Task: estimate the SevenNet-0 (machine-learned potential) result for ordered HgSe0.5S0.5 [P-4m2].
Answer: max. Γ phonon freq. (computed cell) 236.4 cm^-1 and HgS–HgSe mixing energy (F-43m endmembers as reference) 3.974 meV/atom

Q: What does GGA-PBE give for NiTeSe [P3m1] (remark: doubtful: it includes the strain energy of another functional's geometry)?
A: The ΔEf is -0.2 eV per atom.

Task: estimate the MACE-MPA-0 (machine-learned potential) result for VPtNi [Imm2].
Answer: ΔEf -0.4 eV per atom

Q: What does GGA-PBEsol give for the (100) surface of D0a TaNi3 (thickness t = 6.4 Å)?
A: The DOS within ~0.2 eV of EF is 0.471 states/eV per atom.